crystal & case & method & remark & result \\
\hline
hydroxylated monoclinic HfO2(-111), with 2.3 terminal OH and 2.3 bridging OH per nm² & F atom (bonded to 2 Hf of the surface) of reacted ClF3 (split into ClF2 (on Hf) and F (on Hf)), coverage 0.76 per nm² & HSE06 ΔSCF on r2SCAN+rVV10 geometries & its lab check passed, but had no case like this; other products may be lower & BE(F 1s) relative to E_vac of the surface prior to adsorption (single-line experimental calibration) 689.82 eV \\
polar o-Hf0.5Zr0.5O2 with 6.25% of the cations replaced by La and 1.56% of the O sites left vacant as compensation & (111) film, equibiaxial strain +2%, one SQS realization (Hf15Zr15La2O63), lowest unconstrained path found for polarization switching in 32 f.u. & r2SCAN meta-GGA & not checked against measurements & polarization switching barrier 14.2 meV per formula unit \\
amorphous Al2O3 with 7.2 OH per 100 Å² of surface & reaction Hf(MeCp)2Me(OMe) → Hf(MeCp)2(OMe)* + Me* (Hf(MeCp)2Me(OMe) = methoxo(methyl)bis(methylcyclopentadienyl)hafnium), surface cell area 2.22 nm² & optB88-vdW//r2SCAN+rVV10 & r2SCAN+rVV10 missed its lab check on barriers; includes a rearrangement of the surface; one patch of a glass that a learned potential made; the slab has a lower form & Ea from the adsorbed state 1.19 eV \\
hydrogen impurity at the Σ5 (210)[001] symmetric tilt boundary in fcc copper & interstitial occupancy, solute areal density of 3.5×10¹⁴ cm⁻² & PBEsol + Landauer transport & the same calculation in r2SCAN missed its lab check on pure metals' clean boundaries & change in specific resistance relative to the clean grain boundary 0.071 fΩ m²; AR 0.211 fΩ m²; 1 − T̄ (T̄ = mean electron transmission probability) 19.6 %; Landauer conductance per unit area 0.9318 ×10¹⁵ S/m² \\
Pd monomer at an A step, the kind with square microfacets, on Pd(111) & - & GGA-PBEsol & - & adatom energy at the step bottom relative to the terrace -0.859 eV \\
the gas-phase dissociative ionization e⁻ + SiMeF3 → SiMeF2 + F⁺ + 2 e⁻ & - & r2SCAN-D4//ωB97X-D3(BJ) & not checked against measurements & 0 K thermochemical limit for the reaction 24.42 eV \\
gas-phase dissociative electron attachment e⁻ + BMe2(OH2) → BMe2⁻ + H2O & - & r2SCAN-D4//ωB97X-D3(BJ) & not checked against measurements & 0 K thermochemical limit for the reaction 0.39 eV \\
clean (110) surface of NiAl & surface Ni atom (bonded to 6 Al and 4 Ni, and to I of the adsorbate; 0.2 Å below the adsorbate-free surface's top heavy atom; one of 6 alike) beside reacted SiI4 (split into Si (on Al and Ni) and 4 × I (on Al and Ni)), surface concentration Γ = 1.08 nm⁻² & RPBE ΔSCF on r2SCAN+rVV10 geometries & its lab check passed, but had no case like this; other products may be lower & nickel 2p3/2 electron binding energy below the Fermi level after calibration against a single experimental peak 852.80 eV; Ni 2p3/2 binding energy shift relative to the substrate peak -0.07 eV \\